a photodiode's simulation (drift-diffusion, with HSE06's gap and AMSET on r²SCAN's bands) run on SiSe2 (I-42d) finished: photodiode 3 dB bandwidth = 8.40 GHz, η × f_3dB = 8.40 GHz, photodiode saturation current density = 607.1 A/cm², quantum efficiency η at λ = 213 nm = 100 %
a photodiode's simulation (drift-diffusion, with HSE06's gap and AMSET on r²SCAN's bands) run on MoAl2O6 (P4_2/mnm) finished: photodiode 3 dB bandwidth = 2.54 GHz, η × f_3dB = 2.54 GHz, photodiode saturation current density = 335.9 A/cm², quantum efficiency η at λ = 193 nm = 100 %
a photodiode's simulation (drift-diffusion, with HSE06's gap and AMSET on r²SCAN's bands) run on BaYCuTe3 (Cmcm) finished: photodiode 3 dB bandwidth = 1.56 GHz, η × f_3dB = 1.56 GHz, photodiode saturation current density = 87.1 A/cm², quantum efficiency η at λ = 355 nm = 100 %
a photodiode's simulation (drift-diffusion, with HSE06's gap and AMSET on r²SCAN's bands) run on Hg6Sb5Br7 (Pa-3) finished: photodiode 3 dB bandwidth = 0.53 GHz, η × f_3dB = 0.53 GHz, photodiode saturation current density = 92.4 A/cm², quantum efficiency η at λ = 355 nm = 100 %
a photodiode's simulation (drift-diffusion, with HSE06's gap and AMSET on r²SCAN's bands) run on xenotime-type ScAsO4 finished: photodiode 3 dB bandwidth = 3.54 GHz, η × f_3dB = 2.14 GHz, photodiode saturation current density = 2077.7 A/cm², quantum efficiency η at λ = 193 nm = 61 %
a photodiode's simulation (drift-diffusion from r²SCAN+U and HSE06, with an input set by hand) run on NiBaO2 (Cmcm), wavelength: 430, thickness: 400, diameter: 20, bias: 0.8, gap: HSE06, bands: semilocal, shift: -0.16 (remark: with an input set by hand) finished: photodiode 3 dB bandwidth = 2.35 GHz, quantum efficiency η at λ = 430 nm = 71 %, η × f_3dB = 1.67 GHz, photodiode saturation current density = 2464.8 A/cm²
a photodiode's simulation (drift-diffusion, with HSE06's gap and AMSET on r²SCAN's bands) run on Ba6BiP3 (P21/m) finished: photodiode 3 dB bandwidth = 0.83 GHz, η × f_3dB = 0.83 GHz, photodiode saturation current density = 47.5 A/cm², quantum efficiency η at λ = 355 nm = 100 %
a photodiode's simulation (drift-diffusion, with HSE06's gap and AMSET on r²SCAN's bands) run on spinel MgDy2S4 finished: photodiode 3 dB bandwidth = 2.12 GHz, η × f_3dB = 1.94 GHz, photodiode saturation current density = 384.1 A/cm², quantum efficiency η at λ = 355 nm = 92 %
a photodiode's simulation (drift-diffusion, with HSE06's gap and carriers and r²SCAN+rVV10's spectrum) run on WCs2Se4 (Pnma) (remark: for evenly absorbed light, since the calculation absorbs none) finished: photodiode 3 dB bandwidth = 1.36 GHz, photodiode saturation current density = 432.1 A/cm²
a photodiode's simulation (drift-diffusion, with HSE06's gap and carriers and r²SCAN+rVV10's spectrum) run on In6S7 (P2_1/m) finished: photodiode 3 dB bandwidth = 9.62 GHz, η × f_3dB = 6.27 GHz, photodiode saturation current density = 6567.4 A/cm²
a photodiode's simulation (drift-diffusion, with HSE06's gap and AMSET on r²SCAN's bands) run on sanbornite (BaSi2O5) (remark: for evenly absorbed light, since the calculation absorbs none) finished: photodiode 3 dB bandwidth = 0.09 GHz, photodiode saturation current density = 18.0 A/cm²
a photodiode's simulation (drift-diffusion, with HSE06's gap and AMSET on r²SCAN's bands) run on Ga2Sr3N4 (Pnna), wavelength: 405, thickness: 2000, diameter: 50, bias: 3, gap: HSE06, bands: semilocal finished: photodiode 3 dB bandwidth = 2.86 GHz, quantum efficiency η at λ = 405 nm = 100 %, η × f_3dB = 2.86 GHz, photodiode saturation current density = 260.7 A/cm²
a photodiode's simulation (drift-diffusion, with HSE06's gap and AMSET on r²SCAN's bands) run on InTeBr (P2_1/c) (remark: for evenly absorbed light, since the calculation absorbs none) finished: photodiode 3 dB bandwidth = 0.69 GHz, photodiode saturation current density = 153.7 A/cm²
a photodiode's simulation (drift-diffusion, with HSE06's gap and carriers and r²SCAN+rVV10's spectrum) run on GeSeS (I2_12_12_1), wavelength: 980, thickness: 1500, diameter: 30, bias: 3, gap: HSE06, bands: hse06 (remark: for evenly absorbed light, since the calculation absorbs none) finished: photodiode 3 dB bandwidth = 3.75 GHz, photodiode saturation current density = 803.7 A/cm²
a photodiode's simulation (drift-diffusion, with HSE06's gap and AMSET on r²SCAN's bands) run on SnS2 (R-3m) finished: photodiode 3 dB bandwidth = 3.34 GHz, η × f_3dB = 3.34 GHz, photodiode saturation current density = 251.2 A/cm², quantum efficiency η at λ = 355 nm = 100 %
a photodiode's simulation (drift-diffusion, with HSE06's gap and carriers and r²SCAN+rVV10's spectrum) run on HgAg2GeSeS3 (Cm) finished: photodiode 3 dB bandwidth = 6.95 GHz, η × f_3dB = 5.06 GHz, photodiode saturation current density = 3035.0 A/cm², quantum efficiency η at λ = 940 nm = 73 %
a photodiode's simulation (drift-diffusion, with G0W0's gap and AMSET on r²SCAN's bands) run on α-quartz-type GaAsO4 (P3_121), wavelength: 193, thickness: 1000, diameter: 30, bias: 2, gap: G0W0, bands: semilocal (remark: for evenly absorbed light, since the calculation absorbs none) finished: photodiode 3 dB bandwidth = 0.57 GHz, photodiode saturation current density = 160.6 A/cm²
a photodiode's simulation (drift-diffusion, with HSE06's gap and AMSET on r²SCAN's bands) run on ZnTe (remark: for evenly absorbed light, since the calculation absorbs none) finished: photodiode 3 dB bandwidth = 35.11 GHz, photodiode saturation current density = 8492.6 A/cm²
a photodiode's simulation (drift-diffusion, with HSE06's gap and AMSET on r²SCAN's bands) run on PtGeS (Pca2_1) finished: photodiode 3 dB bandwidth = 6.15 GHz, η × f_3dB = 6.15 GHz, photodiode saturation current density = 938.0 A/cm², quantum efficiency η at λ = 355 nm = 100 %
a photodiode's simulation (drift-diffusion, with HSE06's gap and AMSET on r²SCAN's bands) run on ScCuBaS3 (Cmcm) (remark: for evenly absorbed light, since the calculation absorbs none) finished: photodiode 3 dB bandwidth = 5.90 GHz, photodiode saturation current density = 2446.9 A/cm²
a photodiode's simulation (drift-diffusion, with HSE06's gap and AMSET on r²SCAN's bands) run on Tl2Nb3Cl9 (C2/m) finished: photodiode 3 dB bandwidth = 0.03 GHz, η × f_3dB = 0.03 GHz, photodiode saturation current density = 1.5 A/cm², quantum efficiency η at λ = 355 nm = 100 %
a photodiode's simulation (drift-diffusion from r²SCAN+rVV10 and HSE06, with an input set by hand) run on BiYSe3 (R3m), wavelength: 850, thickness: 1500, diameter: 30, bias: 3, gap: HSE06, bands: hse06, hole mobility: 10, shift: 0.45 (remark: with an input set by hand) finished: photodiode 3 dB bandwidth = 1.53 GHz, quantum efficiency η at λ = 850 nm = 78 %, η × f_3dB = 1.18 GHz, photodiode saturation current density = 732.5 A/cm²
a photodiode's simulation (drift-diffusion, with HSE06's gap and AMSET on r²SCAN's bands) run on Al4CO4 (Cmc21) finished: photodiode 3 dB bandwidth = 23.887 GHz, η × f_3dB = 23.88 GHz, photodiode saturation current density = 1891.3 A/cm², quantum efficiency η at λ = 213 nm = 100 %
a photodiode's simulation (drift-diffusion, with HSE06's gap and AMSET on r²SCAN's bands) run on P2Se3 (P2_1/c) finished: photodiode 3 dB bandwidth = 2.00 GHz, η × f_3dB = 2.00 GHz, photodiode saturation current density = 114.6 A/cm², quantum efficiency η at λ = 355 nm = 100 %